DFT results

La3AgIn2 (P-3m1) / r2SCAN / La 5d orbital occupancy per atom: 2.1 / La 5d-band center vs. E_F (occupied states): -1.67 eV / La 4f orbital occupancy per atom: 0.1 / La 4f-band center vs. E_F (occupied states): -1.05 eV / Ag 4d orbital occupancy per atom: 9.8 / Ag 4d-band center vs. E_F (occupied states): -4.74 eV
AgNO2 (#44) / r2SCAN / r2SCAN E_g w/o SOC: 1.37 eV
Mg3Zn11 (#71) / r2SCAN / spectral position of the reflectivity minimum: 660 nm / reflectance at the local minimum of the reflection spectrum: 74 %
Gd2W2O9 (#14) / r2SCAN / splitting between the top valence band and the next same-spin band: 0.00 eV
Rb3PbPu3S8 (#166) / r2SCAN+rVV10 / degree of transport spin polarisation: 100 %
ScAuAl2 (#63) / r2SCAN / CIELAB lightness L*: 78 / a* (CIELAB colour): -1 / CIELAB yellow-blue coordinate b*: 1 / CIELAB chroma C*: 1
BaCu2(PO4)2·H2O (#19) / r2SCAN+U / highest spin moment in any atom-centred sphere: 0.73 μB / energy by which the best altermagnetic configuration is favored over the best non-altermagnetic one: -1.8 meV per magnetic atom
Sn2Ta2O7 (#227) / r2SCAN / stiffness coefficient c11: 268 GPa / stiffness coefficient c12: 115 GPa / stiffness coefficient c44: 105 GPa
CaInAlS4 (Cmcm) / r2SCAN / calculated bandgap: 1.92 eV
HfTi4Al (#65) / r2SCAN / spectral position of the reflectivity minimum: 470 nm / reflectance at the local minimum of the reflection spectrum: 52 %
C24H37AuCl4O10 (#2) / r2SCAN+rVV10 shifted to the HSE06 gap / principal refractive index at 589 nm (axis inclined 29° to c): 1.69 / principal refractive index at 589 nm (41° from a): 1.86 / refractive index at 589 nm for light polarized at 18° to b: 1.89
Ca4CdO5 (#87) / r2SCAN / energy separation between the two highest valence bands: 0.23 eV